Simulation summary

When Sn4S5Se3 in Cm (Cm order with 46% unlike pairs) is calculated with DFT (LDA), the total energy minus that of the Cm configuration in which 33% of pairs are unlike is -3.340 meV per atom.